AlSb (space group F-43m), interstitial Ni
functional: r2SCAN+rVV10
r_min(Ni–Al), charge state q = +1: 2.54 angstrom
r_min(Ni–Al), charge state q = -2: 2.29 angstrom